According to PET-OMAD-S (machine-learned potential), Sb substituting for Ti in L12 TiPd3 (Pm-3m) (1 in 8) has a substitutional energy of 1.19 eV. According to HSE06, a substitutional Sc impurity at the Ba site (Sc_Ba) in BaNiO3 (barium nickelate) (#186) (1 of 6 replaced) has a substitutional energy of 0.51 eV. At the r²SCAN+D3(BJ)-ATM+SOC level, a substitutional Ba impurity at the Sr site (Ba_Sr) in SrCuIn3 (#107) (1 of 5 replaced) (remark: doubtful: it includes the strain energy of another functional's geometry) shows a substitutional energy of -0.08 eV. According to HSE06, a substitutional Cr impurity at the Co site (Cr_Co) in CoPtF6 (#148) (1 of 4 replaced) (remark: doubtful: it includes the strain energy of another functional's geometry) has a substitutional energy of -0.62 eV. According to SCAN+rVV10, a substitutional Sb impurity at the Se site (Sb_Se) (6-fold site) in CsCuZrSe3 (#63) (1 of 18 replaced) (remark: doubtful: it includes the strain energy of another functional's geometry) has a substitutional energy of 2.69 eV. At the r²SCAN+rVV10 level, a substitutional Al impurity at the Ge site (Al_Ge) (site 3 of 7) in Sn3Ge7Si2 (#8) (1 of 21 replaced) (remark: doubtful: it includes the strain energy of another functional's geometry) shows a substitutional energy of 0.20 eV. According to PET-OMat-S (machine-learned potential), a substitutional Zn impurity at the In site (Zn_In) in CaAu2In (#194) (1 of 8 replaced) has a substitutional energy of 0.20 eV. According to PBEsol, a substitutional Rh impurity at the Co site (Rh_Co) (6-fold site) in Sc3Co2In4 (#174) (1 of 6 replaced) has a substitutional energy of -1.00 eV. According to r2SCAN, a substitutional Ta impurity at the Nb site (Ta_Nb) in NbMoB2 (#38) (1 of 7 replaced) has a substitutional energy of -0.02 eV. According to PBEsol, a substitutional Sr impurity at the La site (Sr_La) in CaLa2Cu3 (#123) (1 of 8 replaced) has a substitutional energy of 0.31 eV. At the MACE-MPA-0+D3(BJ) (machine-learned potential) level, Hg substituting for Cd (site 1 of 2) in MgCd3Te4 (Pmm2) (1 in 12) shows a substitutional energy of 0.53 eV. At the r2SCAN level, W substituting for Mo in NbMoCo6 (Pmm2) (1 in 4) shows a substitutional energy of -0.06 eV.